First-principles data

We ran r2SCAN+U on MnTcO4 in I41md and found that its volume is 10.6 A^3/atom. We ran r²SCAN on Cr₁₂LaB₆ in C2/m and found that its magnetization M is 0.00 μB per atom. When Ca₃BaSi₂O₈ in P-3m1 is calculated with r²SCAN, the calculated Eg (direct) is 5.12 eV. We ran r²SCAN on PtMnGe in Pnma and found that its shear modulus of elasticity is 36 GPa and its Young's modulus E is 100 GPa. When C₂SbH₇ in Pmn2₁ is calculated with r2SCAN+D4, the volume is 12.2 A^3/atom. When Cu₂OCl₂ in Fddd is calculated with r2SCANh, the band gap calculated with the r2SCANh hybrid functional is 2.49 eV and the difference between the direct and fundamental band gaps (r2SCANh) is 0.00 eV. When tungsten trifluoride in Pm-3m is calculated with r2SCAN+U+rVV10, the crystal density is 5.71 g/cm³. We ran HSE06 on HoAlO3 in Pnma (remark: 4f levels left out) and found that its calculated energy band gap is 7.65 eV. We ran r²SCAN on ZnSi₂S₅ in C222 and found that its volume is 22.1 A^3/atom. When CoGdSi₃ in I4mm is calculated with r²SCAN, the maximum magnetic moment on an individual atom is 7.02 Bohr magnetons, the magnetization is 0.00 T, the abs(P(EF)) is 0.0 % and the energy gain of the FM state over the most stable alternative spin configuration is -6 meV per magnetic atom. We ran r²SCAN on LaLiSi in P6₃/mmc and found that its magnetization M is 0.00 μB per atom. When AlScCa₂O₅ in Ima2 is calculated with PBE, the volume is 13.0 A^3/atom. We ran r²SCAN on cubic NbMgF₆ and found that its volume is 15.5 A^3/atom. We ran r²SCAN on Fe₁₀Rb₄O₁₇ in R3 and found that its heat of formation is -1.69 eV per atom. When Cs2LiScP2 in Ibam is calculated with HSEsol, the magnetization M is 0.00 μB per atom. We ran PBE on potassium lanthanum sulfide in P3m1 and found that its magnetization M is 0.00 μB per atom.